formula, system, theory, remark, result
"amorphous mixed oxide of indium, gallium and zinc in the atomic proportions 2:1:2", "O atom (bonded to 2 In and 1 Ga; 3.64 Å from the defect) at an O vacancy (charge 0; the missing O was bonded to 1 In, 1 Ga and 1 Zn; nearest metals Ga at 1.7 Å, Zn at 1.8 Å, Zn at 2.6 Å, In at 2.9 Å and Ga at 3.7 Å)", LAK on r2SCAN geometries, such values missed their lab check; a learned potential made the glass, quadrupole coupling C_Q of ¹⁷O 5.35 MHz
amorphous oxide of In and Zn in the atomic ratio 1:2, "O atom (bonded to 1 In and 3 Zn; 3.22 Å from the defect) at an O vacancy holding two H (charge +2; as one H on metal and a hydroxyl; the missing O was bonded to 2 In and 1 Zn; nearest metals Zn at 1.9 Å, In at 2.0 Å, In at 2.0 Å, In at 3.2 Å and Zn at 3.9 Å)", LAK on r2SCAN geometries, such values missed their lab check; a learned potential made the glass, quadrupole coupling C_Q of ¹⁷O -3.11 MHz
amorphous In-Zn oxide (In:Zn = 2:1), "O atom (bonded to 2 In and 2 Zn at 1.90 to 2.46 Å), defect-free, quenched sample 8", HSE06 on r2SCAN geometries, such values missed their lab check; a learned potential made the glass, quadrupole coupling C_Q of ¹⁷O 3.39 MHz
amorphous oxide of Ga and Zn in the atomic ratio 5:1, "O atom (bonded to 3 Ga at 1.83 to 1.95 Å), quenched structure 6, no defects", HSE06 on r2SCAN geometries, such values missed their lab check; a learned potential made the glass, quadrupole coupling C_Q of ¹⁷O 5.63 MHz
amorphous oxide of Ga and Zn in the atomic ratio 1:2, "O atom (bonded to 1 Ga and 3 Zn; to 1 Ga and 2 Zn without the defect; 3.43 Å from the defect) at an O vacancy (charge 0; the missing O was bonded to 4 Zn; nearest metals Zn at 1.7 Å, Zn at 1.8 Å, Zn at 2.0 Å, Zn at 3.1 Å and Zn at 3.3 Å)", HSE06 on r2SCAN geometries, "such values missed their lab check; a learned potential made the glass; the sign means little, as η is near 1", quadrupole coupling C_Q of ¹⁷O -4.47 MHz
amorphous In-Ga oxide (In:Ga = 1:5), "O atom (bonded to 3 Ga; 3.15 Å from the defect) at interstitial H (charge -1; as a hydroxyl; nearest metals Ga at 2.3 Å, Ga at 2.8 Å, Ga at 2.8 Å, Ga at 2.8 Å and Ga at 3.2 Å)", HSE06 on r2SCAN geometries, "such values missed their lab check; a learned potential made the glass; the structure isn't a minimum in HSE06; metals trap two of the electrons, and in HSE06 such forms are almost never as stable as charge +1; the sign means little, as η is near 1", quadrupole coupling C_Q of ¹⁷O -3.40 MHz
amorphous oxide of In and Ga in the atomic ratio 1:2, "O atom (bonded to 1 In and 2 Ga; 2.87 Å from the defect) at an O vacancy with one H 2.3 Å away (charge -1; as H on metal; the missing O was bonded to 1 In and 3 Ga; the metals nearest to the vacant site are Ga at 1.6 Å, Ga at 1.7 Å, Ga at 2.3 Å, In at 2.7 Å and Ga at 3.3 Å)", HSE06 on r2SCAN geometries, "such values missed their lab check; a learned potential made the glass; metals trap two of the electrons, and in HSE06 such forms are almost never as stable as charge +1", quadrupole coupling C_Q of ¹⁷O 5.94 MHz
amorphous oxide of In and Ga in the atomic ratio 1:1, "O atom (bonded to 1 In and 2 Ga; 3.90 Å from the defect) at an O vacancy holding one H (charge -1; as H on metal; the missing O was bonded to 2 In and 1 Ga; nearest metals Ga at 1.5 Å, In at 1.8 Å, In at 2.3 Å, Ga at 3.0 Å and Ga at 3.3 Å)", LAK on r2SCAN geometries, "such values missed their lab check; a learned potential made the glass; it may ionize in a larger cell; metals trap two of the electrons, and in HSE06 such forms are almost never as stable as charge +1", quadrupole coupling C_Q of ¹⁷O 5.47 MHz
amorphous oxide of Ga and Zn in the atomic ratio 1:5, "O atom (bonded to 2 Ga and 1 Zn; 2.54 Å from the defect) at an O vacancy holding one H (charge -1; as H on metal; the missing O was bonded to 1 Ga and 3 Zn; nearest metals Ga at 1.6 Å, Zn at 1.8 Å, Zn at 2.1 Å, Zn at 2.7 Å and Ga at 3.2 Å)", HSE06 on r2SCAN geometries, "such values missed their lab check; a learned potential made the glass; metals trap two of the electrons, and in HSE06 such forms are almost never as stable as charge +1", quadrupole coupling C_Q of ¹⁷O 4.81 MHz
"amorphous mixed oxide of indium, gallium and zinc in the atomic proportions 1:2:1", "O atom (bonded to 1 In and 2 Ga at 1.82 to 2.20 Å), quenched structure 7, no defects", r2SCAN meta-GGA, such values missed their lab check; a learned potential made the glass, quadrupole coupling C_Q of ¹⁷O 5.64 MHz; field-gradient asymmetry η 0.29
"amorphous mixed oxide of indium, gallium and zinc in the atomic proportions 4:1:1", "O atom (bonded to 2 Ga and 1 Zn; 3.28 Å from the defect) at an O vacancy holding one H (charge -1; as H on metal; the missing O was bonded to 2 In, 1 Ga and 1 Zn; nearest metals Zn at 2.0 Å, In at 2.2 Å, In at 2.3 Å, Ga at 2.5 Å and Ga at 3.3 Å)", HSE06 on r2SCAN geometries, "such values missed their lab check; a learned potential made the glass; it may ionize in a larger cell; metals trap two of the electrons, and in HSE06 such forms are almost never as stable as charge +1", quadrupole coupling C_Q of ¹⁷O 5.31 MHz
amorphous oxide of In and Ga in the atomic ratio 3:1, "O atom (bonded to 2 In and 1 Ga; 2.74 Å from the defect) at an O vacancy (charge +2; the missing O was bonded to 2 In and 1 Ga; nearest metals In at 2.3 Å, Ga at 2.3 Å, In at 2.4 Å, Ga at 3.2 Å and In at 3.4 Å)", HSE06 on r2SCAN geometries, such values missed their lab check; a learned potential made the glass; includes a lasting rearrangement of the glass, quadrupole coupling C_Q of ¹⁷O 6.11 MHz
amorphous oxide of Ga and Zn in the atomic ratio 1:1, "O atom (bonded to 2 Ga and 1 Zn; 3.60 Å from the defect) at an O vacancy holding one H (charge +1; as H on metal; the missing O was bonded to 2 Ga and 1 Zn; nearest metals Ga at 1.6 Å, Ga at 2.0 Å, Zn at 2.5 Å, Zn at 3.1 Å and Zn at 3.3 Å)", HSE06 on r2SCAN geometries, such values missed their lab check; a learned potential made the glass, quadrupole coupling C_Q of ¹⁷O 4.96 MHz
"amorphous mixed oxide of indium, gallium and zinc in the atomic proportions 1:4:1", "O atom (bonded to 2 In and 1 Ga; 2.69 Å from the defect) at interstitial H (charge -1; as H on metal; nearest metals In at 1.8 Å, In at 3.0 Å, Ga at 3.1 Å, Ga at 3.2 Å and Ga at 3.2 Å)", LAK on r2SCAN geometries, such values missed their lab check; a learned potential made the glass; usually not the lowest form at this charge; includes a lasting rearrangement of the glass, quadrupole coupling C_Q of ¹⁷O 4.88 MHz
"amorphous mixed oxide of indium, gallium and zinc in the atomic proportions 3:2:1", "O atom (bonded to 1 In, 2 Ga and 1 Zn at 1.91 to 2.30 Å), quenched structure 5, no defects", HSE06 on r2SCAN geometries, "such values missed their lab check; a learned potential made the glass; the sign means little, as η is near 1", quadrupole coupling C_Q of ¹⁷O -3.70 MHz
amorphous In-Ga-Zn oxide (In:Ga:Zn = 1:1:2), "O atom (bonded to 1 In and 2 Ga; to 1 In, 1 Ga and 1 Zn without the defect; 2.48 Å from the defect) at interstitial H (charge -1; as H on metal; nearest metals Zn at 1.6 Å, In at 1.9 Å, Ga at 2.5 Å, Ga at 3.0 Å and Ga at 3.4 Å)", LAK on r2SCAN geometries, such values missed their lab check; a learned potential made the glass; usually not the lowest form at this charge; includes a lasting rearrangement of the glass, quadrupole coupling C_Q of ¹⁷O 4.90 MHz
"amorphous mixed oxide of indium, gallium and zinc in the atomic proportions 2:3:1", "O atom (bonded to 1 In, 2 Ga and 1 Zn; 2.79 Å from the defect) at an O vacancy with one H 4.2 Å away (charge -1; as H on metal; the missing O was bonded to 2 In and 2 Ga; the metals nearest to the vacant site are In at 1.6 Å, Zn at 1.8 Å, Ga at 1.9 Å, Ga at 3.1 Å and Ga at 3.6 Å)", r2SCAN meta-GGA, "such values missed their lab check; a learned potential made the glass; it may ionize in a larger cell; metals trap two of the electrons, and in HSE06 such forms are almost never as stable as charge +1", quadrupole coupling C_Q of ¹⁷O -3.21 MHz; field-gradient asymmetry η 0.24
amorphous form of InGaZnO4, "O atom (bonded to 1 In, 1 Ga and 2 Zn; 3.96 Å from the defect) at an O vacancy with one H 2.3 Å away (charge -1; as H on metal; the missing O was bonded to 3 In and 1 Ga; the metals nearest to the vacant site are In at 1.9 Å, In at 1.9 Å, Ga at 2.1 Å, In at 2.6 Å and Ga at 3.6 Å)", HSE06 on r2SCAN geometries, "such values missed their lab check; a learned potential made the glass; it may ionize in a larger cell; metals trap two of the electrons, and in HSE06 such forms are almost never as stable as charge +1; the sign means little, as η is near 1", quadrupole coupling C_Q of ¹⁷O -2.80 MHz
amorphous oxide of In and Zn in the atomic ratio 1:5, "O atom (bonded to 1 In and 3 Zn; 3.16 Å from the defect) at an O vacancy (charge +2; the missing O was bonded to 4 Zn; nearest metals Zn at 2.2 Å, Zn at 2.2 Å, Zn at 2.3 Å, Zn at 2.6 Å and In at 2.9 Å)", HSE06 on r2SCAN geometries, such values missed their lab check; a learned potential made the glass, quadrupole coupling C_Q of ¹⁷O 2.79 MHz
amorphous oxide of In and Zn in the atomic ratio 5:1, "O atom (bonded to 3 In and 1 Zn; to 3 In without the defect; 3.10 Å from the defect) at an O vacancy holding one H (charge -1; as H on metal; the missing O was bonded to 4 In; nearest metals In at 2.0 Å, In at 2.2 Å, In at 2.3 Å, In at 2.4 Å and Zn at 3.3 Å)", LAK on r2SCAN geometries, "such values missed their lab check; a learned potential made the glass; it may ionize in a larger cell; metals trap two of the electrons, and in HSE06 such forms are almost never as stable as charge +1", quadrupole coupling C_Q of ¹⁷O -0.70 MHz
amorphous oxide of In and Ga in the atomic ratio 2:1, "O atom (bonded to 3 In and 1 Ga at 1.91 to 2.52 Å), quenched structure 4, no defects", r2SCAN meta-GGA, "such values missed their lab check; a learned potential made the glass; the sign means little, as η is near 1", quadrupole coupling C_Q of ¹⁷O -3.02 MHz; field-gradient asymmetry η 0.96
"amorphous mixed oxide of indium, gallium and zinc in the atomic proportions 5:1:6", "O atom (bonded to 2 In and 1 Ga; 3.90 Å from the defect) at interstitial H (charge -1; as H on metal; nearest metals In at 1.8 Å, Ga at 2.2 Å, Zn at 2.6 Å, Zn at 2.7 Å and Ga at 2.9 Å)", HSE06 on r2SCAN geometries, such values missed their lab check; a learned potential made the glass; usually not the lowest form at this charge, quadrupole coupling C_Q of ¹⁷O 5.31 MHz
amorphous oxide of In and Zn in the atomic ratio 1:1, "O atom (bonded to 3 In and 1 Zn; 3.93 Å from the defect) at an O vacancy holding two H (charge +2; as one H on metal and a hydroxyl; the missing O was bonded to 3 In and 1 Zn; nearest metals Zn at 1.8 Å, In at 2.2 Å, In at 2.3 Å, In at 2.8 Å and In at 3.0 Å)", HSE06 on r2SCAN geometries, such values missed their lab check; a learned potential made the glass, quadrupole coupling C_Q of ¹⁷O 2.84 MHz
amorphous form of Ga2O3, "O atom (bonded to 3 Ga at 1.86 to 1.92 Å), quenched structure 5, no defects", r2SCAN meta-GGA, such values missed their lab check; a learned potential made the glass, quadrupole coupling C_Q of ¹⁷O 5.58 MHz; field-gradient asymmetry η 0.33